Calculated properties

| Compound | Space group | Functional | Remark | Energy of formation [eV per atom] |
|---|---|---|---|---|
| VZrInAl | P4mm | PET-OMAD-S (machine-learned potential) | - | -0.16 |
| TaVO5 | P-1 | AM05 | doubtful: it includes the strain energy of another functional's geometry | -2.66 |
| Zn₂GaBiO₆ | R3, #146 | PBEsol+D3(BJ) | - | -1.41 |
| InGa3SbAs3 | P3m1 | PET-OMat-S (machine-learned potential) | - | -0.23 |
| SrMg₂Ta₂O₈ | R3m, #160 | DFT-PBEsol | - | -2.69 |
| ErAlP₂O₈ | I4̄m2, #119 | SevenNet-0 (machine-learned potential) | - | -2.69 |
| Rb2SnBrI3 | I4mm | DFT-HSE06 | - | -1.26 |
| V₅Co | Cmmm, #65 | OFR2 | doubtful: it includes the strain energy of another functional's geometry | -0.11 |